{"formula": "GaInO₄Zn", "sg": "P2/m", "case": "rhenium substitutional on gallium, Ga and Zn ordered in rows, charge +3, spin 1/2, about Cs symmetry, nucleus: Zn with 4 O at 1.91 to 2.10 Å, 3.34 Å from the atom with the most spin, mean of 2 alike", "xc": "HSE06", "remark": "the isotropic part lacks core polarization", "isotropic ⁶⁷Zn hyperfine coupling a [MHz]": 1.91, "axial ⁶⁷Zn hyperfine coupling b (A∥ = a + 2b) [MHz]": 0.14}